Computed values

r²SCAN predicts that Ag2MgSiTe4 [I-4] has a magnetization M of 0.00 Bohr magnetons per atom. r2SCAN+rVV10 gives ordered Mg0.5Hg0.5F2 [P21/c] a magnetization M of 0.00 Bohr magnetons per atom. HSE gives AgCdGaTe3 [Cm] a magnetization M of 0.00 Bohr magnetons per atom. r²SCAN gives Ca2Pt4AlSi3 [P-4m2] a magnetization M of 0.00 Bohr magnetons per atom. r2SCAN+rVV10 gives elpasolite Cs2NaYBr6 [Fm-3m] a magnetization M of 0.00 Bohr magnetons per atom. r²SCAN predicts that Cu6ZnGa3 [P21/m] has a magnetization M of 0.00 Bohr magnetons per atom. r2SCAN+rVV10 gives Ti4C3N [R-3m] a magnetization M of 0.00 Bohr magnetons per atom. r2SCAN+rVV10 predicts that Bi5Se8 [F-43m] has a magnetization M of 0.00 Bohr magnetons per atom. HSE predicts that KTaO3 [Pm-3m] has a magnetization M of 0.00 Bohr magnetons per atom. r²SCAN gives Zr2Be2Pb [P4/mbm] a magnetization M of 0.00 Bohr magnetons per atom. r²SCAN predicts that PmNiSi3 [I4mm] (remark: 4f moments left out) has a magnetization M of 0.00 Bohr magnetons per atom. HSE06+D3 gives stannite Cu2ZnGeS4 [I-42m] a magnetization M of 0.00 Bohr magnetons per atom. r²SCAN predicts that Cu7AuP16 [P1] has a magnetization M of 0.00 Bohr magnetons per atom. r²SCAN predicts that Nb5Ga3 [I4/mcm] has a magnetization M of 0.00 Bohr magnetons per atom. r²SCAN gives CePd2Zn9 [I41/amd] (remark: the magnetic order is undecided) a magnetization M of 0.00 Bohr magnetons per atom. r²SCAN predicts that Mg7CrO2(O2)7 [P1] has a magnetization M of 0.00 Bohr magnetons per atom.